First-principles data

| Formula | Space group | System | Functional | Remark | Result |
|---|---|---|---|---|---|
| α-GaN | - | missing gallium atom complexed with manganese incorporated on the gallium sublattice, charge -2, spin 3/2, about Cs symmetry, nucleus: Ga with 4 N at 1.94 to 1.95 Å, 3.2 Å from the atom with the most spin, mean of 2 alike, the higher in isotropic coupling's size of 2 such | DD-PBE0 on HSE06 geometries | may be spin-contaminated | quadrupole coupling eQVzz/h of ⁶⁹Ga -3.87 MHz; net spin on the atom (in its Voronoi cell) 0.012 electrons |
| θ-Al2O3 | - | magnesium incorporated on the aluminum sublattice complexed with gallium incorporated on the aluminum sublattice, charge +1, spin 1, on the Al site with 4 O at a mean 1.77 Å and the Al site with 6 O at a mean 1.93 Å, about C1 symmetry, nucleus: Ga with 4 O at 1.81 to 1.85 Å, part of the defect, 4.24 Å from the atom with the most spin | DD-PBE0 on HSE06 geometries | - | quadrupole coupling eQVzz/h of ⁶⁹Ga 17.9 MHz; net spin on the atom (in its Voronoi cell) 0.000 electrons |
| indium gallium zinc oxide InGaZnO4 | P2/m | lithium incorporated on the zinc sublattice complexed with hafnium incorporated on the indium sublattice, Ga and Zn ordered in rows, charge +1, spin 1/2, on the In site with 6 O at a mean 2.19 Å, about C1 symmetry, nucleus: Ga with 5 O at 1.86 to 2.11 Å, 1.97 Å from the atom with the most spin, the higher in isotropic coupling's size of 2 such | DD-PBE0 on HSE06 geometries | - | quadrupole coupling eQVzz/h of ⁶⁹Ga 22.2 MHz; net spin on the atom (in its Voronoi cell) -0.010 electrons |
| beta-Ga2O3 | C2/m | selenium incorporated on the oxygen sublattice, charge +3, spin 1/2, on the O site with 3 Ga at a mean 1.91 Å, about C1 symmetry, nucleus: Ga with 5 O at 1.89 to 2.03 Å and 1 Se at 2.63 Å, 2.63 Å from the atom with the most spin | HSE06 | this charge is never the stable one | quadrupole coupling eQVzz/h of ⁶⁹Ga -11.0 MHz; field-gradient asymmetry η 0.84; net spin on the atom (in its Voronoi cell) 0.025 electrons; net s spin on the atom (in its PAW sphere) -0.001 electrons; net p spin on the atom (in its PAW sphere) 0.003 electrons; net d spin on the atom (in its PAW sphere) 0.008 electrons |
| hafnium zirconium oxide HfZrO4 | Pc | gallium incorporated on the hafnium sublattice complexed with gallium incorporated on the hafnium sublattice, polar orthorhombic phase, Hf and Zr in alternate (001) planes, charge -1, spin 1/2, about C1 symmetry, nucleus: Ga with 4 O at 1.90 to 1.97 Å, part of the defect, 2.7 Å from the atom with the most spin | PBEsol on HSE06 geometries | this charge is never the stable one | quadrupole coupling eQVzz/h of ⁶⁹Ga 22.4 MHz; net spin on the atom (in its Voronoi cell) -0.001 electrons |